First-principles data

At the DFT-r2SCAN level, Sc5BS4 (space group I4/m, tetragonal) shows a bulk resistivity times mean free path along the axis where the product is largest of 19.6 ×10⁻¹⁶ Ω m².
At the r2SCAN+rVV10 level, K2AgPbBr6 (space group P2_1/c, monoclinic) shows a bulk resistivity times mean free path along the axis where the product is largest of 78.1 ×10⁻¹⁶ Ω m².
According to DFT-r2SCAN, CaMn6AlGe5 (space group Cm, monoclinic) has a bulk resistivity times mean free path along the axis where the product is largest of 60.6 ×10⁻¹⁶ Ω m².
At the DFT-r2SCAN level, Y2Cr4Co3C3 (space group C2/c, monoclinic) shows a bulk resistivity times mean free path along the axis where the product is largest of 38.2 ×10⁻¹⁶ Ω m² and a degree of spin polarization of the current of -40 %.
According to DFT-r2SCAN, Sr6Pd2N (space group P21/c) has a bulk resistivity times mean free path along the axis where the product is largest of 54.6 ×10⁻¹⁶ Ω m² and a degree of spin polarization of the current of 4 %.
According to DFT-r2SCAN, La3Pd3Ga8 (space group Immm) has a bulk resistivity times mean free path along the axis where the product is largest of 31.6 ×10⁻¹⁶ Ω m².
At the DFT-r2SCAN level, Y3Ag2Ga (space group P4/mmm, tetragonal) shows a bulk resistivity times mean free path along the axis where the product is largest of 23.5 ×10⁻¹⁶ Ω m².
At the DFT-r2SCAN level, MgIr3Si7 (space group R-3c, rhombohedral) shows a bulk resistivity times mean free path along the axis where the product is largest of 28.6 ×10⁻¹⁶ Ω m².
At the DFT-r2SCAN level, EuAgIn (space group Imm2, orthorhombic) shows a bulk resistivity times mean free path along the axis where the product is largest of 55.7 ×10⁻¹⁶ Ω m².
According to r2SCAN+rVV10, La6As3TeS2 (space group C2/m, monoclinic) has a bulk resistivity times mean free path along the axis where the product is largest of 25.5 ×10⁻¹⁶ Ω m².
At the DFT-r2SCAN level, W3B (space group Cmcm) shows a bulk resistivity times mean free path along the axis where the product is largest of 16.1 ×10⁻¹⁶ Ω m².
At the DFT-r2SCAN level, Ba6RhAu2S (space group R3) shows a bulk resistivity times mean free path along the axis where the product is largest of 50.4 ×10⁻¹⁶ Ω m².